isolated neutral N–Ru diatomic system, b = 0 trajectory on the lowest electronic state found, as a function of relative translational energy by scalar-relativistic r2SCAN (remark: not checked against measurements) → distance of closest approach r_0 at E = 1000 eV 0.4235 Å, distance of closest approach r_0 at E = 3000 eV 0.2754 Å
surface Zr vacancy on Al/Zr-terminated ZrAl(001) (CrB structure), bulk-truncated surface by GGA-PBEsol (remark: the same calculation in r2SCAN missed its lab check on pure metals' adatoms; its lowest form is Al vacancy plus Al on Zr's site; uses lower magnetic states in which it wasn't relaxed; this ideal face wouldn't be stable in equilibrium) → migration energy along [100] 2.03 eV, activation energy for diffusion along [100] (formation + migration), stoichiometric crystal at 300 °C 2.72 eV, energy barrier for migration parallel to [100] from the lowest metastable minimum on the path 1.50 eV